First-principles data

2H-MoS$_{2}$ [P6$_{3}$/mmc], complex formed by a Cl-for-S substitution and a Ti-for-Mo substitution, polytype 2H, measured unit-cell dimensions, charge q = -1
functional: r2SCAN
Bader charge of S (one atom 4.1 Å from the defect's centre): -0.64 e

excess sulfur atom in a-TaN, in one cell, at the most stable site, with nearby atoms Ta 2.45, Ta 2.50, Ta 2.55, Ta 2.61, N 2.67, Ta 2.69, N 2.73, Ta 3.06 Å away
functional: r2SCAN
remark: a most stable site has a host atom moved to another place, and a lower one may have been missed; a learned potential made the glass
Bader charge of S: -1.12 e
rough partial volume of S: 14.4 Å³
largest displacement of a host atom (one of N): 3.52 Å

bare zinc-blende ZnS(110), S atom (bonded to H and C, and to Zn of the surface) of intact adsorbed EtSH, θ = 0.82 nm⁻²
functional: r2SCAN on r2SCAN+rVV10 geometries
Bader charge of S (ground state): -0.03 e
Bader charge of S (with the core hole, counting its charge): -0.09 e
adsorbate's gain of Bader electrons with the core hole (which overstates the charge transfer): 0.26

chlorinated rutile TiO2(110), with 2.6 terminal Cl and 2.6 bridging Cl per nm², S atom (bonded to H and C, and to Ti of the surface; donating an H bond to O) of intact adsorbed EtSH, θ = 0.87 nm⁻²
functional: r2SCAN on r2SCAN+rVV10 geometries
Bader charge of S (ground state): -0.03 e
Bader charge of S (with the core hole, counting its charge): -0.09 e
adsorbate's gain of Bader electrons with the core hole (which overstates the charge transfer): 0.25